According to DFT-r2SCAN, a (100) slab of tetragonal RbCuCl₃ (rubidium copper trichloride) (I4/mcm) (14.1 Å film) has a mean NN distance of 2.469 Å, a z_max − z_min of the slab's atomic positions of 13.72 Å and a shortest interatomic distance of 2.174 Å. According to DFT-HSE06, a (112̄0) slab of hexagonal ordered Hf₀.₅Ti₀.₅Pd₂Al (P6̄m2) (6.3 Å film) has a DOS near E_F (about ±0.2 eV) of 0.637 states/eV per atom. At the DFT-r2SCAN level, a (001) slab of tetragonal AgAu₂ (I4/mmm) (12.3 Å film) shows a WF of 4.96 eV. According to DFT-r2SCAN, Sc substituting for Zr in MgZr2 (C2/m) (1 in 24) has a DOS near E_F (about ±0.4 eV) of 0.727 states/eV per atom.